DFT results

PBEsol+DMFT gives F6 Mn1 Rh1 (R-3) (remark: not the ground state) a largest paramagnetic-state d-shell local moment at long times of 3.885 μ_B and a largest instantaneous d-shell magnetic moment of 3.933 μ_B.

PBEsol+DMFT predicts that Co1 W1 (Pmma) has a largest paramagnetic-state d-shell local moment at long times of 0.147 μ_B, a largest instantaneous d-shell magnetic moment of 1.465 μ_B and a mass enhancement m*/m of 1.232.

PBEsol+DMFT gives Cr1 N1 (P63mc) (keeping the MoN lattice) a largest paramagnetic-state d-shell local moment at long times of 1.345 μ_B, a largest instantaneous d-shell magnetic moment of 2.298 μ_B and a mass enhancement m*/m of 2.057.

PBEsol+DMFT predicts that Ni1 P4 Pd3 Ru4 (P-43m) has a largest paramagnetic-state d-shell local moment at long times of 0.104 μ_B, a largest instantaneous d-shell magnetic moment of 1.495 μ_B and a mass enhancement m*/m of 1.163.

PBEsol+DMFT predicts that Cs2MnI5Br (I4mm) has a largest paramagnetic-state d-shell local moment at long times of 3.743 μ_B and a largest instantaneous d-shell magnetic moment of 3.913 μ_B.

PBEsol+DMFT gives N3 Nb2 Ta1 (P31m) a largest paramagnetic-state d-shell local moment at long times of 0.070 μ_B, a largest instantaneous d-shell magnetic moment of 1.636 μ_B and a mass enhancement m*/m of 1.066.

PBEsol+DMFT gives C1 Hf1 N3 Ti3 (Pm-3m) (keeping the HfZr3CN3 lattice) a largest paramagnetic-state d-shell local moment at long times of 0.140 μ_B, a largest instantaneous d-shell magnetic moment of 1.458 μ_B and a mass enhancement m*/m of 1.218.

PBEsol+DMFT predicts that Mn6InGaC2 (Fm-3m) (+1% uniaxial strain along [001]) has a largest paramagnetic-state d-shell local moment at long times of 2.735 μ_B and a largest instantaneous d-shell magnetic moment of 3.121 μ_B.

PBEsol+DMFT predicts that Ta2 Ti1 W3 (Cmm2) has a largest paramagnetic-state d-shell local moment at long times of 0.244 μ_B, a largest instantaneous d-shell magnetic moment of 1.647 μ_B and a mass enhancement m*/m of 1.087.

PBEsol+DMFT predicts that Cr1 F6 Y1 (R-3) has a largest paramagnetic-state d-shell local moment at long times of 2.933 μ_B and a largest instantaneous d-shell magnetic moment of 3.015 μ_B.

PBEsol+DMFT gives γ′-TiCo3 (ε_biax = +2.4% in the (110) plane) a largest paramagnetic-state d-shell local moment at long times of 0.447 μ_B, a largest instantaneous d-shell magnetic moment of 1.616 μ_B and a mass enhancement m*/m of 1.768.

PBEsol+DMFT gives VGaCo2 (P4/mmm) a largest paramagnetic-state d-shell local moment at long times of 0.563 μ_B, a largest instantaneous d-shell magnetic moment of 1.915 μ_B and a mass enhancement m*/m of 1.796.

PBEsol+DMFT predicts that ordered NbS1.25Se0.75 (P3m1) has a largest paramagnetic-state d-shell local moment at long times of 0.295 μ_B, a largest instantaneous d-shell magnetic moment of 1.714 μ_B and a mass enhancement m*/m of 1.212.

PBEsol+DMFT gives Ir2 Rh1 Zn1 (Pmm2) a largest paramagnetic-state d-shell local moment at long times of 0.082 μ_B, a largest instantaneous d-shell magnetic moment of 1.208 μ_B and a mass enhancement m*/m of 1.055.

PBEsol+DMFT predicts that CdCo2P2 (I4/mmm) (+1.5% biaxial strain in the (100) plane, other dimensions held) has a largest paramagnetic-state d-shell local moment at long times of 0.211 μ_B, a largest instantaneous d-shell magnetic moment of 1.372 μ_B and a mass enhancement m*/m of 1.389.

PBEsol+DMFT gives B2 Mn1 (P63/mmc) a largest paramagnetic-state d-shell local moment at long times of 0.808 μ_B, a largest instantaneous d-shell magnetic moment of 2.070 μ_B and a mass enhancement m*/m of 1.998.